rev-vdW-DF2 predicts that monoclinic TeSe$_2$ [No. 5] (-2.25% biaxial strain in the (010) plane, other dimensions held) has an energy relative to the unstrained cell of 7.796 meV/atom and a mean in-plane stress, positive in tension of -2.110 GPa.